Calculated properties

## La3Ni3RhGe4 (Immm), disordered solid solution
r2SCAN results
formation enthalpy: -0.79 eV/atom

## NaSbF4 (sodium tetrafluoroantimonate) (P2_1/c)
r2SCAN+rVV10 results
formation enthalpy: -2.72 eV/atom

## GaTeSe (88.6% Se) (P6_3/mmc), disordered solid solution
r2SCAN+rVV10 results
formation enthalpy: -0.64 eV/atom

## AgO (P21/c)
r2SCAN results
formation enthalpy: -0.16 eV/atom
observed: formation enthalpy = -5.8 kcal/mol for Ag2O2 (298 K)

## bismuth manganese sulfide Bi4MnS7 (C2/m)
r2SCAN results
formation enthalpy: -0.54 eV/atom

## Bi2Fe4O9 (Pbam)
r2SCAN+U results
formation enthalpy: -1.59 eV/atom

## Pb2ZrTiO6 (P4mm)
r2SCAN results
formation enthalpy: -2.62 eV/atom

## FeSi0.233Rh0.767 (Pm-3m), disordered solid solution
r2SCAN results
remark: The cell didn't keep the structure that is given, since its atoms moved up to 1.5 Å from their sites and it was strained by 24%, so its values are those of a distorted form
formation enthalpy: -0.18 eV/atom

## bismuth manganese oxide BiMn7O12 (Im-3)
r2SCAN results
formation enthalpy: -1.96 eV/atom

## Td-tantalum iridium telluride
r2SCAN+rVV10 results
formation enthalpy: -0.42 eV/atom

## GaPAs (10.9% As) (F-43m), disordered solid solution
r2SCAN results
formation enthalpy: -0.52 eV/atom

## Ca4S3 (R-3m)
r2SCAN+rVV10 results
formation enthalpy: -2.09 eV/atom

## Cu2CdSnTe3.6S0.4 (I-42m), random alloy
r2SCAN+rVV10 results
formation enthalpy: -0.26 eV/atom

## Zr8CN2 (C2/m)
r2SCAN results
formation enthalpy: -0.88 eV/atom

## Ni0.875Sn0.125O (Fm-3m), disordered solid solution
r2SCAN+U results
formation enthalpy: -1.09 eV/atom

## Sc0.5Np0.5N (Fm-3m), disordered solid solution
r2SCAN results
formation enthalpy: -1.80 eV/atom

## Na6Be8O11 (P-1)
r2SCAN results
formation enthalpy: -2.43 eV/atom

## ScC (Pnma)
r2SCAN results
formation enthalpy: -0.59 eV/atom

## CrP2 (chromium diphosphide) (C2/m)
r2SCAN results
formation enthalpy: -0.35 eV/atom

## Sc0.233Y0.767Ge (Cmcm), disordered solid solution
r2SCAN results
formation enthalpy: -0.94 eV/atom

## W0.95Hf0.05Se2 (P6_3/mmc), disordered solid solution
r2SCAN+rVV10 results
formation enthalpy: -0.63 eV/atom

## calcium magnesium bromide CaMgBr4 (C2/m)
r2SCAN+rVV10 results
formation enthalpy: -1.99 eV/atom

## FePS (P2_1/c)
r2SCAN results
formation enthalpy: -0.46 eV/atom

## Y2MoMnO7 (Fd-3m), disordered solid solution
r2SCAN+U results
formation enthalpy: -2.94 eV/atom

## PdSe2Cl2 (C2/m)
r2SCAN+rVV10 results
formation enthalpy: -0.49 eV/atom

## TiNbO4 (Cm)
r2SCAN results
formation enthalpy: -3.04 eV/atom

## Gd-Mo-Al compound GdMo2Al4 (I4/mmm)
r2SCAN results
formation enthalpy: -0.40 eV/atom

## PbS (Pnma)
r2SCAN+rVV10 results
formation enthalpy: -0.66 eV/atom
observed: PbS (Fm-3m): formation enthalpy = -100 kJ/mol (298 K)

## MgSe0.111S0.889 (F-43m), random alloy
r2SCAN+rVV10 results
formation enthalpy: -1.62 eV/atom

## Np3O8F2 (P-1)
r2SCAN+rVV10 results
formation enthalpy: -2.99 eV/atom

## 4H-niobium diselenide (P-6m2)
r2SCAN+rVV10 results
formation enthalpy: -0.98 eV/atom

## Cu2SiSe0.312S2.688 (Cc), random alloy
r2SCAN results
formation enthalpy: -0.53 eV/atom